Calculated properties

BLYP run on BaRuAsO6 (space group P312, #149) (remark: not the ground state) finished: net magnetic moment μ = 0.29 Bohr magnetons per atom
GGA-PBEsol run on HgPb3S2Se2 (space group Pmm2) (remark: without LO-TO splitting) finished: maximum zone-center phonon frequency (no LO-TO splitting) = 196 cm⁻¹
GGA-PBEsol run on Li2Mg2TlGaO6 (space group C2, #5), -0.75% biaxial strain in the (001) plane finished: calculated lowest direct bandgap = 2.091 eV
evGW0@PBEsol run on RbSi (space group P-62m, #189) finished: calculated lowest direct bandgap = 2.596 eV
r²SCAN run on CoTiNi2N (space group P4/mmm, #123), on the lattice of CoPtNi2N (remark: doubtful) finished: net magnetic moment μ = 0.12 Bohr magnetons per atom
GGA-PBEsol run on InAl2 (space group C2/m, #12) finished: transverse acoustic velocity vT in polycrystalline form = 1.541 km s⁻¹, Debye temperature derived from elastic moduli = 193.5 K
PET-MAD-S 1.6 (machine-learned potential) run on Mg7In (space group Fm-3m) finished: bulk modulus K = 40 GPa
r²SCAN run on CaCuAl (space group P-6m2, #187) finished: volume per atom = 21.4 Å³ per atom
PET-OMat-S (machine-learned potential) run on Ga3SiCN3 (space group Pm) finished: enthalpy of formation = -0.48 eV per atom
GGA-PBEsol run on ordered NaIn0.5Al0.5Se0.5S1.5 (space group P1, #1) finished: volume per atom = 25.0 Å³ per atom
rVV10 run on Sn3S2Se4 (space group P-3m1, #164), +1.5% biaxial strain in the (0001) plane (remark: doubtful: it relaxed to a cell whose proportions differ from the given one's by over 8%) finished: lowest zone-centre optic mode frequency (negative when imaginary) = 21.60 cm⁻¹
PBEsol+SOC run on HfNi5 (space group Cmmm, #65) finished: near-Fermi-level density of states (DOS, window half-width ≈ 0.2 eV) = 1.021 states/eV per atom